Within the RPA on formation and cohesion (on r2SCAN's orbitals), BaCaNI (R-3m) is found to have a formation energy E<sub>f</sub> at the RPA level of -1.24 eV/atom and an atomisation energy per atom within the random phase approximation (RPA) of 3.57 eV/atom.
a (1 0 1)-oriented CoNiSi surface (Pnma) was studied in DFT (r2SCAN), where its vacuum work function equals 4.77 eV.
a (0001)-oriented YI<sub>3</sub> surface (R-3) was studied in r2SCAN+rVV10, where its surface energy γ equals 0.10 J/m².
Within r2SCAN+rVV10, ScSeS (P-1) is found to have a cell volume per atom of 21.1 A^3/atom.